Computed values

r2SCAN+rVV10 run on F-covered Cu(110) at a coverage of 8.4 F atoms/nm², starting from the clean surface, 0.72 nm² slab cell (remark: from a provisional projection) finished: mean ICOHP of the intact back bonds to Cu before the modification (surface Cu bonded to 1 F of the added atoms) = -0.89 eV, mean ICOHP of the intact back bonds to Cu after the modification (surface Cu bonded to 1 F of the added atoms) = -0.83 eV